[r2SCAN on r2SCAN+rVV10 geometries] amorphous GeSe, reaction Ge-Ge + HF → Ge-F + H-Ge of one molecule with one Ge-Ge bond, at one 2.53 Å bond picked as typical, with the attacked Ge bonded to 2 Se and 2 Ge, and the leaving Ge to 2 Se and 2 Ge at angles of 95°, 108° and 139° to the bond (remark: barely checked against measurements; a learned potential made the glass; probably about 0.2 eV too low, to judge by coupled cluster on molecules): transition-state energy (relative to the free gas and the empty glass) = 1.75 eV, activation barrier (from the molecule's lowest state beside the bond) = 1.87 eV
[RPBE//r2SCAN+rVV10] amorphous SiO2 slab terminated with OH at an areal density of 4.1 nm⁻², etch step (*O)3SiF + HCl(g) + NH3(g) → (*O)2SiClF + *OH + NH3(g) (HCl breaking the Si-O back bond, with NH3 as the proton's relay), Si site with initial bond lengths Si-F 1.58 Å and Si-O 1.60, 1.61, 1.63 Å, breaking the 1.63 Å bond, 1.45 nm² cell (remark: r2SCAN+rVV10 missed its lab check on barriers; a higher saddle may lie on the way; one patch of a glass that a learned potential made; one site of one small amorphous model; the reference surface relaxed to a lower form; the saddle covers only a later part of the step; the surface is metastable, as it has a lower form): transition-state energy (relative to the separated reactants) = 0.70 eV
[PBE0-D3(BJ) on r2SCAN+rVV10 geometries] LaAlO3 (amorphous), reaction Al-O + H2O → Al-OH + H-O of one molecule with one Al-O bond, one representative site: d(Al–O) = 1.78 Å, attacked Al neighbors 4 O, leaving O neighbors 2 Al + 1 La, ∠Al–O–X = 114°, 122° from this bond (remark: barely checked against measurements; a learned potential made the glass; probably about 0.2 eV too low, to judge by coupled cluster on molecules; the search is unsure in glasses with a metal): transition-state energy (relative to the free gas and the empty glass) = 1.17 eV